Simulation summary

* FeB-type TiSi (Pnma), (001) surface, 5.0 Å film: WC (remark: doubtful: it includes the strain energy of another functional's geometry) surface energy per unit area 2.6 J/m2
* (110)-oriented Li2AgGe surface (Fm-3m), 8.7-Å-thick slab: DFT (LDA) (remark: doubtful: it includes the strain energy of another functional's geometry) surface energy per unit area 0.9 J/m2
* copper silver sulfide (AgCuS) (Cmcm), (100) surface, 5.8-Å-thick slab: DFT (LDA) (remark: doubtful: it includes the strain energy of another functional's geometry) surface energy per unit area 0.6 J/m2
* HfTiVN3 (Imm2), (010) surface, 8.7 Å film: PET-OMat-S (machine-learned potential) surface energy per unit area 1.1 J/m2
* (11-20)-oriented WC-type molybdenum mononitride surface (P-6m2), 8.5-Å-thick slab: PET-OMAD-S (machine-learned potential) surface energy per unit area 2.1 J/m2
* (100)-oriented FeB-type hafnium monosilicide surface (Pnma), 10.2-Å-thick slab: DFT-PBE (remark: doubtful: it includes the strain energy of another functional's geometry) surface energy per unit area 2.5 J/m2
* (100)-oriented Sr2PdO3 surface (Immm), 3.6-Å-thick slab: DFT-PBE surface energy per unit area 0.8 J/m2
* TiAl (P4/nmm), (100) surface, 9.8 Å film: PET-OMat-S (machine-learned potential) surface energy per unit area 1.6 J/m2
* (11-20)-oriented Sn2GeSeTe2 surface (P3m1), 6.4-Å-thick slab: revPBE (remark: doubtful: it includes the strain energy of another functional's geometry) surface energy per unit area 0.2 J/m2
* (010)-oriented ScIn2Cu3O6 surface (C2/m), 9.8-Å-thick slab: DFT-r2SCAN surface energy per unit area 1.1 J/m2
* (110)-oriented RbNaClI surface (P4mm), 6.5-Å-thick slab: DFT-PBEsol (remark: doubtful: it includes the strain energy of another functional's geometry) surface energy per unit area 0.1 J/m2
* (110)-oriented TiCoCuAl surface (P4mm), 7.9-Å-thick slab: DFT-PBE (remark: doubtful: it includes the strain energy of another functional's geometry) surface energy per unit area 1.6 J/m2
* (0001)-oriented hcp elemental lithium surface, 20.0-Å-thick slab: DFT (LDA) (remark: doubtful: it includes the strain energy of another functional's geometry) surface energy per unit area 0.5 J/m2
* Ti2HfCN2 (I4/mmm), (110) surface, 8.8 Å film: PET-OMat-S (machine-learned potential) surface energy per unit area 1.1 J/m2
* (11-20)-oriented TaWN2 surface (P-6m2), 7.3-Å-thick slab: PET-OMAD-S (machine-learned potential) surface energy per unit area 2.5 J/m2
* (11-20)-oriented Li2BiNbO6 surface (R-3), 10.5-Å-thick slab: SevenNet-l3i5 (machine-learned potential) surface energy per unit area 0.8 J/m2
* (0001)-oriented 4H-metallic silver surface, 4.8-Å-thick slab: EAM (force field) surface energy per unit area 0.6 J/m2; vs observed: Ag (Fm-3m): mean surface energy 1.14 J/m² (crystal-vapor)
* (001)-oriented NaGdO2 surface (I41/amd), 5.3-Å-thick slab: DFT-PBE surface energy per unit area 0.7 J/m2
* (010)-oriented WGeSi surface (Cmcm), 16.1-Å-thick slab: DFT-r2SCAN (remark: doubtful: it includes the strain energy of another functional's geometry) surface energy per unit area 2.1 J/m2
* (010)-oriented Hg2ZnTe3 surface (Imm2), 6.7-Å-thick slab: Stillinger-Weber (force field) surface energy per unit area 0.4 J/m2
* diniobium pentoxide (Nb2O5) (Pmmn), (010) surface, 19.3-Å-thick slab: DFT-PBEsol surface energy per unit area 0.7 J/m2
* (010)-oriented Hf3Zr2N5 surface (Immm), 9.0-Å-thick slab: DFT (LDA) (remark: doubtful: it includes the strain energy of another functional's geometry) surface energy per unit area 2.0 J/m2
* (0001)-oriented beta-tritin tetranitride surface, 3.5-Å-thick slab: PET-OMAD-S+D3(BJ) (machine-learned potential) surface energy per unit area 1.1 J/m2
* (11-20)-oriented ScInN2 surface (P3m1), 8.9-Å-thick slab: MACE-MPA-0+D3(BJ) (machine-learned potential) surface energy per unit area 1.7 J/m2